Calculated properties

Within r2SCAN, CoHf29N40 (C2/m) is found to have a largest atomic magnetic moment of 2.12 μB, a volume magnetization μ_0M of 0.00 T and a ferromagnetic stabilization energy relative to the lowest competing magnetic order of -10 meV per magnetic atom.
Ti₃Mo₄PtB₈ (Pmmm, no. 47) was studied in r2SCAN, where its E_form equals -0.78 eV/atom.
Within r2SCAN, Sc₂ZrTaOs₄ (113) (P4/mmm, no. 123) is found to have a specific surface energy of 2.93 J m⁻².
Within r2SCAN+rVV10, MgAl2Te4 (R-3m) is found to have an E_form of -0.66 eV/atom.
Within r2SCAN+rVV10, calcium ferrite-type MgAl₂O₄ (Pnma, no. 62) is found to have a total magnetic moment per atom of 0.00 μ_B/atom.
WPt₃ (001) (P2/m, no. 10) (slab: large) was studied in r2SCAN, where its hydrogen adsorption energy calculated with the r²SCAN functional equals -0.03 eV, its OH adsorption energy using the regularized-restored SCAN (r²SCAN) functional equals 0.70 eV and its atomic hydrogen adsorption energy minus OH adsorption energy from the r²SCAN meta-GGA equals -0.73 eV.
Within r2SCAN, LaYB₂O₆ (010) (P-1, no. 2) is found to have a specific surface energy of 1.00 J m⁻².
Ba4As2Se (I-42d) was studied in r2SCANh, where its E_form equals -1.71 eV/atom.
Al₂Hf₄N₃ (P-3m1, no. 164) was studied in r2SCAN, where its mass density equals 10.49 g/cm³, its cohesive energy per atom equals 6.53 eV/atom and its D(E_F) equals 0.342 per eV per atom.
B2 ScRh was studied in r2SCAN, where its B_0 equals 151 GPa.
Ca3V2O8 (Fddd) was studied in r2SCAN, where its shear modulus μ equals 34 GPa and its modulus of elasticity equals 91 GPa.
KRh₂O₄ (Pmmn, no. 59) was studied in r2SCAN (remark: the magnetic order is undecided), where its total magnetic moment per atom equals 0.00 μ_B/atom.